First-principles data

the product complex of the gas-phase silylation Ru(CH2CHCH2)2(cod) + Si2H6 → Ru(CH2CHCH2)(SiH3)(cod) + SiH3CH2CHCH2 (singlet; cod: 1,5-cyclooctadiene) was studied in ωB97X-D3(BJ), where its Si–C distance (bond formed in the reaction) equals 1.88 Å and its Si-C Mayer bond order (bond formed by the reaction) equals 1.03. the gas-phase protolysis of Si(CH3)3(N(CH3)2) with HBr to SiBr(CH3)2(N(CH3)2) + CH4 was studied in ωB97X-D3(BJ), where its reacting Si-C bond length in reactant 1 equals 1.87 Å, its BO_Mayer(Si–C) of the reacting bond in reactant 1 equals 1.13, its Si partial charge in the first reactant (Hirshfeld scheme) equals 0.41 e, its bond distance d(H–Br) (reactant 2, reacting bond) equals 1.42 Å and its Mayer bond order in reactant 2 of the H–Br bond involved in the reaction equals 0.99. Within B3LYP-D4/C-PCM, the intermediate in the aqueous cleavage of the Si-C bond of Si(OSiH3)(OH)2-CH3 (a cluster model of a low-k organosilicate) by OH⁻ with N(CH3)4⁺ (3 further explicit waters, etchant at 1 mol/L, its parts already together, associative path; at this point: adduct) is found to have an internuclear distance of the scissile Si–C bond to the leaving group of 1.886 Å. the transition state of the gas-phase reaction HfCpCl3 + cyclo[OSiH2OSiH2OSiH2OSiH2] → Hf(OSiH2OSiH2OSiH2OSiH2(cyclo[CHCHCHCHCH]))Cl3 (singlet path; second reactant: a molecular model of a siloxane ring of four Si; surface modeled: silica) was studied in ωB97X-D3(BJ) (remark: another of the model's groups binds in the highest saddle, which may lie too low), where its incipient Si–C bond distance equals 2.75 Å and its MBO of the forming Si–C bond equals 0.17. Within ωB97X-D3(BJ), the product complex of the gas-phase reaction Ru(EtCp)(dmpd) + Si(NH2)4 → Ru(dmpd)(NH2) + Si(NH2)3(cyclo[C(CH2CH3)CHCHCHCH]) (singlet; second reactant: a molecular model of an amino group; surface modeled: silicon nitride; dmpd: 2,4-dimethylpentadienyl) is found to have a Si–C distance (bond formed in the reaction) of 2.04 Å and a Si-C Mayer bond order (bond formed by the reaction) of 0.75. Within ωB97X-D3(BJ), the transition state of the gas-phase ligand exchange SiH2(CH3)(N(CH3)2) + SiH4 → SiH3N(CH3)2 + SiH3CH3 (singlet path) is found to have a Si-C distance (breaking bond) of 2.14 Å, an order of the breaking silicon-carbon bond from Mayer analysis of 0.56, a Si-H distance (breaking bond) of 1.66 Å, an order of the breaking silicon-hydrogen bond from Mayer analysis of 0.43, an incipient Si–H bond distance of 1.67 Å and a MBO of the forming Si–H bond of 0.41. Within B3LYP-D4/C-PCM, the second transition state in the aqueous cleavage of the Si-C bond of Si(OH)2F-CH2SiH3 (a cluster model of SiC or SiCO) by H3PO4 (3 further explicit waters, etchant at 1 mol/L, associative path; at this point: Si-C breaks and 2 H transfers) is found to have an internuclear distance of the scissile Si–C bond to the leaving group of 1.986 Å and an imaginary frequency magnitude of 1221 cm⁻¹. the pre-reaction complex of the gas-phase protolysis SiCl(CH3)(OH)2 + H2O → SiCl(OH)3 + CH4 (singlet) was studied in ωB97X-D3(BJ), where its r_Si–C (bond cleaved in the reaction) equals 1.84 Å, its MBO(Si–C) for the bond broken during the reaction equals 1.17, its r_H–O (bond cleaved in the reaction) equals 0.97 Å, its MBO(H–O) for the bond broken during the reaction equals 0.97, its Si–O distance (bond formed in the reaction) equals 3.39 Å and its Si-O Mayer bond order (bond formed by the reaction) equals 0.05. the product complex of the gas-phase reaction MoH2Cp2 + Si(NH2)4 → MoH2(NH2)Cp + Si(NH2)3(cyclo[CHCHCHCHCH]) (singlet; second reactant: a molecular model of an amino group; surface modeled: silicon nitride) was studied in ωB97X-D3(BJ), where its Si–C distance (bond formed in the reaction) equals 1.89 Å and its Si-C Mayer bond order (bond formed by the reaction) equals 0.94. the transition state of the gas-phase ligand exchange Al(CH3CH(CH3)O)(CH3)2 + SiCl(CH3)3 → Al(CH3CH(CH3)O)(CH3)Cl + Si(CH3)4 (singlet path) was studied in ωB97X-D3(BJ), where its incipient Si–C bond distance equals 2.55 Å and its MBO of the forming Si–C bond equals 0.34. Within B3LYP-D4/C-PCM, the first transition state in the aqueous oxidation of the Si-C bond of SiF3-CH2SiH3 (a cluster model of SiC or SiCO) by peracetic acid (3 further explicit waters, etchant at 1 mol/L, multistep oxidation; at this point: 2 Si-O bonds form and H transfer) is found to have an internuclear distance of the scissile Si–C bond to the leaving group of 1.876 Å and an imaginary frequency magnitude of 51 cm⁻¹. the initial complex of SiHCl(CH3)2 with AlH3 on the gas-phase ligand-exchange pathway to SiH2ClCH3 + AlH2(CH3) (singlet) was studied in ωB97X-D3(BJ), where its r_Si–C (bond cleaved in the reaction) equals 1.85 Å, its MBO(Si–C) for the bond broken during the reaction equals 1.17, its r_Al–H (bond cleaved in the reaction) equals 1.60 Å, its MBO(Al–H) for the bond broken during the reaction equals 0.93, its Si–H distance (bond formed in the reaction) equals 3.33 Å and its Si-H Mayer bond order (bond formed by the reaction) equals 0.00. Within ωB97X-D3(BJ), the transition state of the gas-phase silylation Ni(CH2CHCH2)Cp + Si2Cl6 → Ni(SiCl3)Cp + SiCl3CH2CHCH2 (singlet path, step 2 of 2) is found to have a Si–C distance (bond formed in the reaction) of 1.97 Å and a Si-C Mayer bond order (bond formed by the reaction) of 0.76. Within ωB97X-D3(BJ), the transition state of the gas-phase ligand exchange Pt(CH2CHCH2)2 + SiH3N(CH3)2 → Pt(CH2CHCH2)(N(CH3)2) + SiH3CH2CHCH2 (singlet path, step 1 of 2) is found to have a Si–C distance (bond formed in the reaction) of 2.05 Å and a Si-C Mayer bond order (bond formed by the reaction) of 0.77. Within ωB97X-D3(BJ), the gas-phase TS for protolytic formation of Si(OCH3)4 from Si(CH3)(OCH3)3 and CH3OH with release of CH4 (singlet path) is found to have a Si-C distance (breaking bond) of 2.18 Å, an order of the breaking silicon-carbon bond from Mayer analysis of 0.61, a H-O distance (breaking bond) of 1.23 Å, an order of the breaking hydrogen-oxygen bond from Mayer analysis of 0.37, an incipient Si–O bond distance of 1.87 Å and a MBO of the forming Si–O bond of 0.69. Within ωB97X-D3(BJ), the transition state of the gas-phase reaction Ru(cyclo[CHCHCHCHN])(EtCp) + Si(CH3)(OSiH3)3 → Ru(cyclo[CHCHCHCHN])(CH3) + Si(OSiH3)3(cyclo[C(CH2CH3)CHCHCHCH]) (singlet path, step 2 of 2; second reactant: a molecular model of a methyl; surface modeled: a low-k organosilicate) is found to have a Si–C distance (bond formed in the reaction) of 2.05 Å and a Si-C Mayer bond order (bond formed by the reaction) of 0.72.